First-principles data

| compound | space group | case | method | remark | electron affinity χ [eV] | experimental value |
|---|---|---|---|---|---|---|
| Cs1 I3 | Pnma | (001) surface, 5.2 Å film | PW91 | - | 4.1 | - |
| O4 Si1 Sn1 | Pmn2$_{1}$ | (100) surface, 4.4 Å film | GGA-PBEsol | - | 6.8 | - |
| hexagonal GaS | - | nanosheet, 1 layer | r2SCAN+D3(BJ) | - | 3.7 | - |
| Hf1 Pt1 S4 | P2/m | nanosheet, 3 layers | GGA-PBEsol | doubtful: the cells may differ in a second way, such as a distortion that only some of them made, so their differences needn't come from the stated change | 5.3 | - |
| Al1 Ga1 N1 P1 | P3m1 | (11$\bar{2}$0) surface, 7.0 Å film | DFT-LDA | - | 4.0 | - |
| O4 Si1 Ti1 | Cmmm | (010) surface, 12.7 Å film | GGA-PBE | - | 6.5 | - |
| Ba1 Na2 S2 | P$\bar{3}$m1 | (11$\bar{2}$0) surface, 11.4 Å film | GGA-PBE | - | 2.0 | - |
| Al4 Ga1 Sb5 | Imm2 | (100) surface, 6.5 Å film | HSE | - | 4.7 | - |
| Br6 Mg1 Sn1 | - | nanosheet | LAK | - | 5.0 | - |
| wurtzite ZnS | P63mc | (10-10) surface, 6.6 Å film | optB86b-vdW | - | 3.8 | ZnS (cubic, F-43m): electron affinity = 3.9 eV (298 K) |
| S1 Se1 W1 | P$\bar{3}$m1 | nanosheet, 1 layer | PW91 | doubtful | 3.2 | - |
| KYF4 | R-3m | (11-20) surface, 4.0 Å film | DFT-LDA | - | 0.9 | - |
| Ga1 In1 P2 | P3m1 | (11$\bar{2}$0) surface, 8.0 Å film | HSE | - | 3.4 | - |
| Bi2InSbTe6 | Pm | sheet, 2 layers | RPBE+D3 | doubtful | 4.8 | - |
| Pb2 S3 Sn1 | Immm | (100) surface, 8.3 Å film | PW91 | - | 3.4 | - |
| rock-salt ZnO | - | (001) surface, 4.3 Å film | PBEsol+D3 | - | 3.8 | ZnO (wurtzite, P63mc): electron affinity = 4.35 eV |